Calculations on monoclinic Cu2GeS3 [Cc] with an optimally tuned hybrid (PBE-based) yield a tuned short-range exact-exchange admixture of 23.7 % and a spread of the Wannier function used for tuning of 3.32 Å². Calculations on CsAgZrS₃ [P2₁/m] with an optimally tuned hybrid (PBE-based) yield a tuned short-range exact-exchange admixture of 23.0 % and a spread of the Wannier function used for tuning of 2.59 Å². With an optimally tuned hybrid (PBE-based), we obtain for Li₃Ti₃Ta₅Ir₈Si₈ [Amm2] a tuned short-range exact-exchange admixture of 9.7 % and a spread of the Wannier function used for tuning of 2.55 Å². Calculations on In₅RhTe₃O₁₈ [C2] with an optimally tuned hybrid (PBE-based) yield a tuned short-range exact-exchange admixture of 18.9 % and a spread of the Wannier function used for tuning of 3.66 Å². Calculations on ordered In₁.₅Al₀.₅S₃ [R3] with an optimally tuned hybrid (PBE-based) yield a tuned short-range exact-exchange admixture of 23.4 % and a spread of the Wannier function used for tuning of 2.52 Å². With an optimally tuned hybrid (PBE-based), we obtain for (As₄SeS₂)(As₄S₃)₂ [Cm] a tuned short-range exact-exchange admixture of 31.4 % and a spread of the Wannier function used for tuning of 4.11 Å². Calculations on Li₂SiTeSe₂ [Cmc2₁] with an optimally tuned hybrid (PBE-based) yield a tuned short-range exact-exchange admixture of 35.3 % and a spread of the Wannier function used for tuning of 2.55 Å². Calculations on B₆AsP₅ [C2] with an optimally tuned hybrid (PBE-based) yield a tuned short-range exact-exchange admixture of 23.5 % and a spread of the Wannier function used for tuning of 2.79 Å². With an optimally tuned hybrid (PBE-based), we obtain for Zr₃SiO₈ [I-42m] a tuned short-range exact-exchange admixture of 24.5 % and a spread of the Wannier function used for tuning of 1.17 Å². With an optimally tuned hybrid (PBE-based), we obtain for silver bismuth sulfide [Fd-3m] a tuned short-range exact-exchange admixture of 19.0 % and a spread of the Wannier function used for tuning of 3.61 Å². With an optimally tuned hybrid (PBE-based), we obtain for ordered Sb₂Se₁.₅S₁.₅ [Pmc2₁] a tuned short-range exact-exchange admixture of 19.6 % and a spread of the Wannier function used for tuning of 2.97 Å². Calculations on InTeI [Pmn2₁] with an optimally tuned hybrid (PBE-based) yield a tuned short-range exact-exchange admixture of 43.3 % and a spread of the Wannier function used for tuning of 2.46 Å². Calculations on Cs₃Al₃Sb₄ [P2₁/c] with an optimally tuned hybrid (PBE-based) yield a tuned short-range exact-exchange admixture of 31.5 % and a spread of the Wannier function used for tuning of 4.50 Å². Calculations on SbB₄As₃O₁₆ [P-4] with an optimally tuned hybrid (PBE-based) yield a tuned short-range exact-exchange admixture of 30.7 % and a spread of the Wannier function used for tuning of 1.67 Å². With an optimally tuned hybrid (PBE-based), we obtain for ordered AgIn₀.₅Ga₀.₅TeSe [C2] a tuned short-range exact-exchange admixture of 31.4 % and a spread of the Wannier function used for tuning of 3.22 Å². With an optimally tuned hybrid (PBE-based), we obtain for Li₂CuAs [F-43m] a tuned short-range exact-exchange admixture of 24.4 % and a spread of the Wannier function used for tuning of 3.26 Å². Calculations on CdBe₄Te₅ [I-4m2] with an optimally tuned hybrid (PBE-based) yield a tuned short-range exact-exchange admixture of 36.2 % and a spread of the Wannier function used for tuning of 3.31 Å². With an optimally tuned hybrid (PBE-based), we obtain for AgCu₂AsS₄ [I-4] a tuned short-range exact-exchange admixture of 24.6 % and a spread of the Wannier function used for tuning of 2.09 Å². Calculations on InAsO4 [Pnma] with an optimally tuned hybrid (PBE-based) yield a tuned short-range exact-exchange admixture of 28.6 % and a spread of the Wannier function used for tuning of 0.95 Å². With an optimally tuned hybrid (PBE-based), we obtain for BaAu₂O₄ [I4₁/a] a tuned short-range exact-exchange admixture of 18.9 % and a spread of the Wannier function used for tuning of 1.23 Å². With an optimally tuned hybrid (PBE-based), we obtain for RbCu2PaS4 [Cmcm] a tuned short-range exact-exchange admixture of 23.9 % and a spread of the Wannier function used for tuning of 0.67 Å². With an optimally tuned hybrid (PBE-based), we obtain for Li₄Cu₂SbAsS₈ [P-4] a tuned short-range exact-exchange admixture of 24.4 % and a spread of the Wannier function used for tuning of 0.82 Å². With an optimally tuned hybrid (PBE-based), we obtain for RbCaVO₄ [P2₁/m] a tuned short-range exact-exchange admixture of 23.0 % and a spread of the Wannier function used for tuning of 1.17 Å². With an optimally tuned hybrid (PBE-based), we obtain for magnesium tin nitride [P-4m2] a tuned short-range exact-exchange admixture of 19.9 % and a spread of the Wannier function used for tuning of 1.41 Å². Calculations on Ca₂BiI [C2/c] with an optimally tuned hybrid (PBE-based) yield a tuned short-range exact-exchange admixture of 35.8 % and a spread of the Wannier function used for tuning of 5.67 Å². With an optimally tuned hybrid (PBE-based), we obtain for ordered Ga₀.₅Al₀.₅N [Pna2₁] a tuned short-range exact-exchange admixture of 26.5 % and a spread of the Wannier function used for tuning of 1.37 Å². Calculations on yttrium(III) selenide [R-3m] with an optimally tuned hybrid (PBE-based) yield a tuned short-range exact-exchange admixture of 36.2 % and a spread of the Wannier function used for tuning of 2.63 Å². With an optimally tuned hybrid (PBE-based), we obtain for Cs₄SnTe₃Se [Pnma] a tuned short-range exact-exchange admixture of 35.9 % and a spread of the Wannier function used for tuning of 4.92 Å². With an optimally tuned hybrid (PBE-based), we obtain for CsBi2CuSe4 [Cmc21] a tuned short-range exact-exchange admixture of 29.7 % and a spread of the Wannier function used for tuning of 2.63 Å².